Simulation summary

Compound & Space group & Functional & Reflectance dip wavelength [nm] & Reflectance at the dip minimum [%] \\
\hline
IrMg$_{23}$La$_6$ & Fm$\bar{3}$m & DFT (r2SCAN) & 440 & 59 \\
La$_3$SiN & Pnma & r2SCAN+rVV10 & 420 & 40 \\
SnAu$_3$Ca$_4$ & R$\bar{3}$m & DFT (r2SCAN) & 390 & 29 \\
Sn$_4$RhRu & I4/mcm & DFT (r2SCAN) & 520 & 42 \\
Sn$_2$AuAgBa & I$\bar{4}$m2 & DFT (r2SCAN) & 730 & 42 \\
GaCuY & C2/m & DFT (r2SCAN) & 420 & 37 \\
GaZnCuRh & F$\bar{4}$3m & DFT (r2SCAN) & 410 & 29 \\
Al$_2$GaPd$_2$ & P$\bar{3}$m1 & DFT (r2SCAN) & 400 & 39 \\